First-principles data

Within r²SCAN, rhombohedral Ga3Al5As4P4 (R3m) is found to have a V/N of 21.6 Å³/atom.